Calculated properties

PBE+U, of the electrons alone, at long wavelengths run on Ba₂TaMoO₆ (Fm3̄m) finished: refractive index n = 2.328, refractive index anisotropy (Δn) = 0.000
r2SCAN, of the electrons alone run on CsPt₂O₃ (P3̄m1) finished: refractive index n = 2.362, refractive index anisotropy (Δn) = 0.711